Calculations on tetragonal Co2Ni5Ir [I4/mmm] with DFT (PBEsol) yield an average DOS within approximately ±0.4 eV of the Fermi level of 1.330 states/eV per atom, a spin polarization near EF of -55.79 % and a maximum local spin moment of 1.782 Bohr magnetons.
Calculations on Pt substituting for Ni in a sheet of NiS2 (1 in 8) with DFT (PBEsol) yield a substitution energy E_sub of 0.00 eV.
With BEEF-vdW, we obtain for a (110)-oriented surface of tetragonal Ir4CoAl5 [P4/mmm] (d_slab = 6.3 Å) (remark: doubtful) a maximum local spin moment of 0.238 Bohr magnetons.
With DFT-LDA, we obtain for the neutral sulfur vacancy in a sheet of Ga2TeS (32-site supercell, all Δμ = 0 relative to the elemental phases) (remark: doubtful: it includes the strain energy of another functional's geometry) a formation energy E_f of 2.98 eV.
With PET-OMat-S (machine-learned potential), we obtain for the (100) surface of UIrSi3 [I4mm] (6.2 Å film) a surface energy γ of 1.34 J/m^2.
With hybrid DFT (HSE06), we obtain for the neutral sulfur vacancy in rhombohedral Zn4STe3 [R3m] (32-site supercell, all Δμ = 0 relative to the elemental phases) (remark: doubtful: it includes the strain energy of another functional's geometry) a formation energy E_f of 3.24 eV.
Calculations on a (010) slab of TiRu3Al2 (~13 Å slab cut parallel to {110} of the cubic parent structure, with Ag occupying the outermost Al sites) with DFT (r2SCAN) yield an average DOS within approximately ±0.2 eV of the Fermi level of 0.882 states/eV per atom.
With DFT (r2SCAN), we obtain for a gold substitutional on iron (next to 8 Fe) in cubic Fe3Al [Fm-3m] (1-in-24 replacement) (remark: doubtful) a net magnetic moment of the simulation cell (spin only) of 57.39 Bohr magnetons.
With DFT (r2SCAN), we obtain for an indium substitutional on magnesium in trigonal SrMgAu2Ga2 [P-3m1] (1-in-9 replacement) an average DOS within approximately ±0.4 eV of the Fermi level of 0.361 states/eV per atom.
Calculations on an iron substitutional on platinum in A15 Mo3Pt (1-in-8 replacement) with DFT (PBEsol) yield a substitution energy E_sub of 0.68 eV.
Calculations on a zinc substitutional on aluminum (site 2 of 2) in monoclinic Hf4Nb2Al3C3 [C2/c] (1-in-6 replacement) with SCAN+rVV10 yield an average DOS within approximately ±0.4 eV of the Fermi level of 0.350 states/eV per atom.
Calculations on SrPb2O2BrCl [P-1] with DFT-LDA yield an E_mix (ref. SrPb2O2Cl2 and SrPb2O2Br2, both C2/m) of 2.460 meV atom⁻¹.
Calculations on an oxygen substitutional on selenium in cubic PdSe2 (1-in-16 replacement) with SevenNet-l3i5 (machine-learned potential) yield a substitution energy E_sub of -0.42 eV.
Calculations on the (110) surface of Fr4HfTe4 [I-42m] (10.9 Å film) with DFT (PBEsol) yield a surface energy γ of 0.18 J/m^2.
Calculations on a potassium substitutional on barium in tetragonal Ba2MgZn3Si4 [P-4m2] (1-in-8 replacement) with SevenNet-0 (machine-learned potential) yield a substitution energy E_sub of 1.48 eV.
Calculations on the (100) surface of Ba2MgS2I2 [I4/mmm] (7.4 Å film) with hybrid DFT (HSE06) yield a calculated lowest direct band-gap energy E_dir of 3.058 eV.
With vdW-DF3-opt2, we obtain for Ca4GeSe5 [I4] a calculated band-gap energy of 2.17 eV.
With DFT (PBEsol), we obtain for a strontium substitutional on barium (site 3 of 3) in hexagonal Ba4Nb2O9 [P6_3/m] (1-in-8 replacement) a substitution energy E_sub of -0.14 eV.
With MS-B86bl, we obtain for a (110)-oriented surface of tetragonal Zr2Ti2CrN5 [I4mm] (d_slab = 8.7 Å) (remark: not the ground state; doubtful: it includes the strain energy of another functional's geometry) a surface energy γ of 1.04 J/m^2.
Calculations on a (110)-oriented surface of tetragonal SrMoF6 [I4/m] (d_slab = 13.0 Å) with DFT (r2SCAN) yield a CBM depth below vacuum of 5.20 eV.
With hybrid DFT (HSE06), we obtain for the (110) surface of MoRh [P4/mmm] (11.5 Å film) an E_vac − EF of 4.43 eV.
With DFT (PBEsol), we obtain for a (110)-oriented surface of tetragonal RuNbO4 [I4_1md] (d_slab = 4.8 Å) a CBM depth below vacuum of 6.57 eV.
Calculations on orthorhombic ZnAg2SiS4 [Fmm2] with DFT-LDA yield a cell volume per atom of 19.5 Å³ per atom.
Calculations on a (100)-oriented surface of tetragonal Pd2CuAl [I4/mmm] (d_slab = 6.0 Å) with MS0 (remark: doubtful) yield an average DOS within approximately ±0.2 eV of the Fermi level of 0.279 states/eV per atom.